Calculated properties

BaSrZr2O6 (Amm2, #38) was studied in HSE06@PBE, where its computed minimum direct band gap equals 5.465 eV.
Within DFT-LDA, Sc6SeTe8 (P3m1, #156) ((0001) biaxial strain, ε = -1%) is found to have a computed minimum direct band gap of 0.792 eV.
Within DFT (PBEsol), Cs2AlGaS4 (C2, #5) is found to have a computed minimum direct band gap of 3.163 eV.
CO2 (Pbcn, #60) (external pressure of 1 GPa) was studied in HSE06+D3, where its computed minimum direct band gap equals 8.409 eV.
Within DFT-LDA, GeBr3 (R-3) is found to have a computed minimum direct band gap of 2.643 eV.
C8H5BrN2O6 (P-1) was studied in rVV10, where its computed minimum direct band gap equals 2.389 eV.
Zn2SnSe4 (I-4, #82) was studied in DFT (PBEsol), where its computed minimum direct band gap equals 0.729 eV.
Within HSE06 hybrid DFT, TlAlPAs (Cm) (on the lattice of InAlPAs) is found to have a computed minimum direct band gap of 1.087 eV.
Ag2HgGeSe4 (Pmn2_1, #31) was studied in HSE12s, where its computed minimum direct band gap equals 0.706 eV.
Within HSE06 hybrid DFT, Y2ScInN4 (I-4m2) is found to have a computed minimum direct band gap of 1.880 eV.
Within AM05, FeSbTe (P2_1/c, #14) (+0.75% uniaxial deformation along [100]) is found to have a computed minimum direct band gap of 0.455 eV.
SnC (P6_3mc, #186) was studied in DFT (PBEsol), where its computed minimum direct band gap equals 0.871 eV.